DFT results

Compound  Symmetry  System  Method  Remark  Volume change per Hf atom relative to the pure host [Å^3]
molybdenum (Mo)  Im$\bar{3}$m  ordered substitutional alloy with Hf occupying 1/16 of the Mo sites, Mo$_{15}$Hf cell in Pm-3m, no net charge  r²SCAN  good to about 1 Å³  4.2